First-principles data

Y<sub>2</sub>(SO<sub>4</sub>)<sub>3</sub> [R-3c] / r²SCAN (remark: without LO-TO splitting) / top zone-centre optical mode 1264 cm^-1
Pb<sub>2</sub>As<sub>3</sub>O<sub>6</sub>Br [P2<sub>1</sub>/m], conduction electrons / r2SCAN + spin-orbit coupling / Seebeck coefficient (1e+18 cm⁻³ doping, 600 K) -678 uV/K / Seebeck coefficient (1e+19 cm⁻³ doping, 600 K) -480 uV/K / Seebeck coefficient (1e+20 cm⁻³ doping, 600 K) -285 uV/K / Seebeck coefficient (1e+21 cm⁻³ doping, 600 K) -108 uV/K
SrZrN<sub>2</sub> [R-3m] / r²SCAN (remark: without LO-TO splitting) / top zone-centre optical mode 598 cm^-1
Y<sub>3</sub>CuSnS<sub>7</sub> [P6<sub>3</sub>], at 600 K / r²SCAN / lattice contribution to the thermal conductivity parallel to a 0.70 W m⁻¹ K⁻¹ / lattice thermal conductivity κ<sub>l</sub> in the b direction 0.70 W m⁻¹ K⁻¹ / phonon thermal conductivity parallel to c 0.80 W m⁻¹ K⁻¹
LaY<sub>3</sub>V<sub>4</sub>O<sub>16</sub> [C222], at 300 K / r²SCAN / 50% thermal conductivity accumulation frequency at 100 nm grain size 76 cm^-1 / 90% thermal conductivity accumulation frequency at 100 nm grain size 200 cm^-1
ZnBeSe<sub>2</sub> [Pna2<sub>1</sub>], conduction electrons / r2SCAN + spin-orbit coupling / max. power factor/τ (Seebeck magnitude ≥ 100 μV/K, T = 300 K) 20 ×10¹⁰ W/(m K² s)
Al4As2O9 [Pbam] / r²SCAN / specific heat capacity at constant volume c<sub>V</sub> (T = 298 K) 0.628 J/(g K)
La<sub>3</sub>(BO<sub>3</sub>)S<sub>3</sub> [P-1], at 300 K / r²SCAN / lattice contribution to the thermal conductivity along a within one grain of size 100 nm 2.4 W m⁻¹ K⁻¹ / lattice thermal conductivity κ<sub>L</sub> of an individual 100 nm crystallite along the b axis 1.6 W m⁻¹ K⁻¹ / grain-interior phonon thermal conductivity parallel to c at 100 nm grain size 1.8 W m⁻¹ K⁻¹
ordered Ga<sub>0.5</sub>Al<sub>0.5</sub>Sb [P-4m2], conduction electrons / r2SCAN + spin-orbit coupling (remark: The undoped crystal's own electrons and holes change the coefficient by 10 μV/K or more up to 10¹⁸ per cm³ at 900 K, and the second set's often at heavier doping and lower temperature too. Those values hang on the gap, and on giving electrons and holes the same relaxation time. r2SCAN usually makes a gap too narrow. HSE06 gives these bands a gap of 0.86 eV) / Seebeck coefficient (1e+18 cm⁻³ doping, 600 K) -409 uV/K / Seebeck coefficient (1e+19 cm⁻³ doping, 600 K) -226 uV/K / Seebeck coefficient (1e+20 cm⁻³ doping, 600 K) -104 uV/K
CuAlCl<sub>4</sub> [Pna2<sub>1</sub>], at 300 K / r2SCAN+rVV10 / median phonon MFP for thermal transport 13 nm / median heat-carrier speed 1.6 km/s / median lifetime of heat-carrying phonons 7.8 ps
Ba<sub>4</sub>CaMn<sub>2</sub>MoO<sub>12</sub> [R3m] / r2SCAN+U and HSE06 / electronic dielectric constant 4.19 / ionic part of the relative permittivity 18.0 / refractive index n 2.05 / birefringence magnitude 0.148 / sub-bandgap reflectance 0.118 / electronic polarizability 35.4 Å³ per formula unit
ZnPdO3 [R-3] / r²SCAN / specific heat capacity at constant volume c<sub>V</sub> (T = 298 K) 0.427 J/(g K)
LaYO<sub>2</sub>(CN<sub>2</sub>) [P3m1] / r²SCAN / ordinary refractive index 1.875 / refractive index for light polarized along the c axis 2.164
Ca<sub>5</sub>MgSe<sub>6</sub> [C2/m], conduction electrons / HSE06 + spin-orbit coupling / Seebeck coefficient (1e+18 cm⁻³ doping, 300 K) -489 uV/K / Seebeck coefficient (1e+19 cm⁻³ doping, 300 K) -293 uV/K / Seebeck coefficient (1e+20 cm⁻³ doping, 300 K) -120 uV/K / Seebeck coefficient (1e+21 cm⁻³ doping, 300 K) -27 uV/K
Sr3V2H2O5 [Immm], at 300 K / r²SCAN / median phonon MFP for thermal transport 44 nm / median heat-carrier speed 3.7 km/s / median lifetime of heat-carrying phonons 13 ps
ordered Sr<sub>0.2</sub>Ca<sub>0.8</sub>Te [I4/mmm], at 600 K / r2SCAN+rVV10 / cubic-to-harmonic force ratio in percent at classical thermal displacements 28 / 100 × τ<sub>4ph</sub>⁻¹/τ<sub>total</sub>⁻¹ for heat-carrying modes 18 / percentage of κ<sub>lat</sub> carried by phonon coherences 6